DFT results

AlNi3Te4Br4 [P1] / SevenNet-l3i5 (machine-learned potential) (remark: doubtful: it includes the strain energy of another functional's geometry) / mixing energy relative to NiTeBr and AlTeBr in the C2/m structure 30.95 meV per atom